Compound  Space group  Method  Shear modulus [GPa]  Young's modulus [GPa]
CsBaMnCrN4  Pbcm, orthorhombic  r²SCAN  24  62
Mg3WN4  Pnma, orthorhombic  r2SCAN+rVV10  54  141